DFT results

| Compound | System | Theory | Remark | C_Q(⁶⁷Zn) [MHz] |
|---|---|---|---|---|
| InGaZnO$_{4}$ (amorphous, low density, 5.53 g/cm³) | Zn atom (bonded to 4 O at 1.86 to 2.06 Å), quenched structure 6, no defects | HSE06 on r²SCAN geometries | such values missed their lab check; a learned potential made the glass | -24.8 |